Calculated properties

tetragonal ZnBe4Te5 (space group No. 119) | PET-OMat-S+D3(BJ) (machine-learned potential) | volume 23.0 Å³/atom